Computed values

HSE06 run on tetragonal Ta3W (space group P4/mmm, No. 123) (remark: doubtful) finished: mixing energy relative to W and Ta in the Im-3m structure = -23.13 meV/atom
BLYP run on cubic Ta5W3 (space group Im-3m, No. 229) (remark: doubtful) finished: mixing energy relative to W and Ta in the Im-3m structure = -74.77 meV/atom